Computed values

formula; symmetry; method; density [g/cm³]; energy above competing phases [meV/atom]; cohesive energy [eV/atom]; states at Fermi level [per eV per atom]
Mn₆Pd₅Al₇; P-62m; r²SCAN; 6.49; 64; 4.14; 0.36